r2SCAN+rVV10 gives MnTaSe5 (space group P2_1/m, #11) (remark: not the ground state) a mean distance from the Ta site to its 8 nearest neighbours of 2.666 Å.